* single chromium adatom on suspended monolayer WS₂ (1H polytype) without defects, relaxed adsorption geometry: r²SCAN+rVV10 Bader charge on the Cr atom 0.60 e, m_Hirshfeld(Cr) 4.84 Bohr magnetons, net magnetic moment (spin) 6 Bohr magnetons, shortest Cr–S distance d_min 2.48 angstrom, shortest Cr–W distance d_min 3.21 angstrom
* amorphous Si₃N₄ with 4.3 NH₂ and 4.3 NH per 100 Å² of surface, MoCl5 adsorbed on a full inhibitor layer of 2,2,6,6-tetramethyl-3,5-heptanedione (enol) (bound by Hthd + NH2* → C11H19O2* + NH3; 1.7 per nm²), less one molecule per cell,, 1.16 nm² supercell: optB88-vdW//r²SCAN+rVV10 (remark: not checked against measurements; one patch of a glass that a learned potential made; the adsorbed precursor is ionized, so this holds only at about one per cell; the reference layer relaxed to a lower form; the slab has a lower form) molecular ΔE_ads (negative for binding) -1.33 eV
* rock-salt magnesium oxide, K replacing Mg (KMg): HSE06 (remark: the host's gap may be too narrow; not checked against measurements) transition level ε(-1/0) measured from the VBM 0.55 eV, transition level ε(-1/0) measured down from the CBM 5.99 eV
* the reaction HCOOH* → HCO* + OH* on Mo(110) precovered with 10.7 F per nm², 1.12 nm² cell: RPBE//rev-vdW-DF2 (remark: the layer has a lower arrangement that the search missed; the barrier may be too high, as the path starts above the reactants' lowest state; the layer rearranges into a higher form than its reference, and a lower one may exist) change in transition-state energy from the clean surface, with both energies relative to the gas 0.75 eV